[PBEsol] NpNi2Ge2 in P4/mmm, +1.5% [001] uniaxial strain (remark: doubtful: the reference from which the result counts may be unsound): avg. transverse strain εT = -0.989 %
[r2SCAN] Co4PdPt3 in Cm, strained +1.5% in shear between [100] and [010]: calculated VBM–CBM gap = 0.0 eV
[PET-OMAD-S (machine-learned potential)] PdInCl6 in P-1 (remark: without LO-TO splitting): highest-frequency Γ mode without LO–TO splitting = 306 cm-1
[TM] SnCl2O3S2 in P3_121 (remark: doubtful: it includes the strain energy of another functional's geometry): ΔHf = -0.8 eV per atom
[PBEsol] IrMn in P4/mmm, (001)-plane biaxial strain: +1.5% (remark: doubtful): magnetocrystalline anisotropy per atom (positive favours an easy axis over an easy plane) = 0.390 meV atom⁻¹, K_MCA (> 0 for an easy axis) = 4.854 MJ/m³
[r2SCAN] GaAl2N2As in P3m1, (10-10)-plane biaxial strain: +0.75%: density of states N(E) averaged over approximately EF ± 0.4 eV = 0.116 states/eV per atom, energy relative to the unstrained structure = 0.990 meV atom⁻¹, mean in-plane stress σ∥ (positive = tensile) = 1.719 GPa
[PBE+U] MnFeV3O10 in C2/m: cell volume per atom = 12 Å³ per atom
[PBEsol] CaHgSn in P6_3/mmc, using the CaZnSn cell parameters: density of states N(E) averaged over approximately EF ± 0.2 eV = 0.277 states/eV per atom